First-principles data

We ran r²SCAN + spin-orbit coupling on holes in cubic HfO2 (space group Fm-3m) and found that its thermoelectric power (TEP) at 600 K with doping of 1e+18 per cubic centimetre is 720 μV/K, its thermoelectric power (TEP) at 600 K with doping of 1e+19 per cubic centimetre is 522 μV/K, its thermoelectric power (TEP) at 600 K with doping of 1e+20 per cubic centimetre is 326 μV/K and its thermoelectric power (TEP) at 600 K with doping of 1e+21 per cubic centimetre is 147 μV/K. We ran r²SCAN + spin-orbit coupling on n-type conduction in RhSi (space group Pnma) (remark: The undoped crystal's own electrons and holes change the coefficient by 10 μV/K or more up to 10²¹ per cm³ at 300 K, up to 10²¹ at 600 K and up to 10²¹ at 900 K, and the second set's often at heavier doping and lower temperature too. Those values hang on the overlap, and on giving electrons and holes the same relaxation time. HSE06 gives these bands no gap) and found that its thermoelectric power (TEP) at 600 K with doping of 1e+18 per cubic centimetre is -20 μV/K, its thermoelectric power (TEP) at 600 K with doping of 1e+19 per cubic centimetre is -20 μV/K, its thermoelectric power (TEP) at 600 K with doping of 1e+20 per cubic centimetre is -20 μV/K and its thermoelectric power (TEP) at 600 K with doping of 1e+21 per cubic centimetre is -22 μV/K. When electrons in TlScS2 (space group P63/mmc) is calculated with r²SCAN + spin-orbit coupling (remark: The undoped crystal's own electrons and holes change the coefficient by 10 μV/K or more up to 10¹⁸ per cm³ at 900 K, and the second set's often at heavier doping and lower temperature too. Those values hang on the gap, and on giving electrons and holes the same relaxation time. r2SCAN usually makes a gap too narrow. HSE06 gives these bands a gap of 1.27 eV), the thermoelectric power (TEP) at 600 K with doping of 1e+18 per cubic centimetre is -734 μV/K, the thermoelectric power (TEP) at 600 K with doping of 1e+19 per cubic centimetre is -536 μV/K, the thermoelectric power (TEP) at 600 K with doping of 1e+20 per cubic centimetre is -341 μV/K and the thermoelectric power (TEP) at 600 K with doping of 1e+21 per cubic centimetre is -158 μV/K. When holes in ZnIn2SnAs4 (space group I-42m) is calculated with HSE06 + spin-orbit coupling, the thermoelectric power (TEP) at 600 K with doping of 1e+18 per cubic centimetre is 528 μV/K, the thermoelectric power (TEP) at 600 K with doping of 1e+19 per cubic centimetre is 348 μV/K, the thermoelectric power (TEP) at 600 K with doping of 1e+20 per cubic centimetre is 176 μV/K and the thermoelectric power (TEP) at 600 K with doping of 1e+21 per cubic centimetre is 72 μV/K. When mobile holes (h⁺) in Ag₂SiSe₃ (space group Cmc2₁) is calculated with r²SCAN + spin-orbit coupling (remark: The undoped crystal's own electrons and holes change the coefficient by 10 μV/K or more up to 10¹⁸ per cm³ at 900 K, and the second set's often at heavier doping and lower temperature too. Those values hang on the gap, and on giving electrons and holes the same relaxation time. r2SCAN usually makes a gap too narrow. HSE06 gives these bands a gap of 1.47 eV), the thermoelectric power (TEP) at 600 K with doping of 1e+18 per cubic centimetre is 597 μV/K, the thermoelectric power (TEP) at 600 K with doping of 1e+19 per cubic centimetre is 399 μV/K, the thermoelectric power (TEP) at 600 K with doping of 1e+20 per cubic centimetre is 208 μV/K and the thermoelectric power (TEP) at 600 K with doping of 1e+21 per cubic centimetre is 83 μV/K. We ran HSE06 + spin-orbit coupling on mobile holes (h⁺) in O3-NaRhO₂ and found that its thermoelectric power (TEP) at 600 K with doping of 1e+18 per cubic centimetre is 849 μV/K, its thermoelectric power (TEP) at 600 K with doping of 1e+19 per cubic centimetre is 651 μV/K, its thermoelectric power (TEP) at 600 K with doping of 1e+20 per cubic centimetre is 453 μV/K and its thermoelectric power (TEP) at 600 K with doping of 1e+21 per cubic centimetre is 255 μV/K. We ran r²SCAN + spin-orbit coupling on n-type conduction in LaCuOS (space group P4/nmm) and found that its thermoelectric power (TEP) at 600 K with doping of 1e+18 per cubic centimetre is -561 μV/K, its thermoelectric power (TEP) at 600 K with doping of 1e+19 per cubic centimetre is -363 μV/K, its thermoelectric power (TEP) at 600 K with doping of 1e+20 per cubic centimetre is -173 μV/K and its thermoelectric power (TEP) at 600 K with doping of 1e+21 per cubic centimetre is -52 μV/K. When electrons in Li2CrO4 (space group R-3) is calculated with HSE06 + spin-orbit coupling (remark: The electrons are so heavy that they may hop rather than move in bands, which the calculation assumes), the thermoelectric power (TEP) at 600 K with doping of 1e+18 per cubic centimetre is -862 μV/K, the thermoelectric power (TEP) at 600 K with doping of 1e+19 per cubic centimetre is -664 μV/K, the thermoelectric power (TEP) at 600 K with doping of 1e+20 per cubic centimetre is -465 μV/K and the thermoelectric power (TEP) at 600 K with doping of 1e+21 per cubic centimetre is -266 μV/K. When electrons in Ba2Lu2O5 (space group P4/mmm) is calculated with HSE06 + spin-orbit coupling, the thermoelectric power (TEP) at 600 K with doping of 1e+18 per cubic centimetre is -538 μV/K, the thermoelectric power (TEP) at 600 K with doping of 1e+19 per cubic centimetre is -342 μV/K, the thermoelectric power (TEP) at 600 K with doping of 1e+20 per cubic centimetre is -159 μV/K and the thermoelectric power (TEP) at 600 K with doping of 1e+21 per cubic centimetre is -49 μV/K. We ran r²SCAN + spin-orbit coupling on n-type conduction in RbAu(SO₄)₂ (space group P1̄) (remark: The electrons are so heavy that they may hop rather than move in bands, which the calculation assumes) and found that its thermoelectric power (TEP) at 600 K with doping of 1e+18 per cubic centimetre is -806 μV/K, its thermoelectric power (TEP) at 600 K with doping of 1e+19 per cubic centimetre is -608 μV/K, its thermoelectric power (TEP) at 600 K with doping of 1e+20 per cubic centimetre is -409 μV/K and its thermoelectric power (TEP) at 600 K with doping of 1e+21 per cubic centimetre is -204 μV/K. We ran r²SCAN + spin-orbit coupling on n-type conduction in ordered Cs₀.₂₅K₀.₂₅Na₀.₅Li₃SiO₄ (space group I4/m) and found that its thermoelectric power (TEP) at 600 K with doping of 1e+18 per cubic centimetre is -505 μV/K, its thermoelectric power (TEP) at 600 K with doping of 1e+19 per cubic centimetre is -309 μV/K and its thermoelectric power (TEP) at 600 K with doping of 1e+20 per cubic centimetre is -132 μV/K. We ran r²SCAN + spin-orbit coupling on mobile holes (h⁺) in Li₂PdO₂ (space group Immm) and found that its thermoelectric power (TEP) at 600 K with doping of 1e+18 per cubic centimetre is 820 μV/K, its thermoelectric power (TEP) at 600 K with doping of 1e+19 per cubic centimetre is 621 μV/K, its thermoelectric power (TEP) at 600 K with doping of 1e+20 per cubic centimetre is 423 μV/K and its thermoelectric power (TEP) at 600 K with doping of 1e+21 per cubic centimetre is 230 μV/K.